the filling of voids (a learned potential's choice of filling) run on Ni2TiSi2O8 (space group P21/c), element: Li finished: number of Li atoms inserted per formula unit = 0.5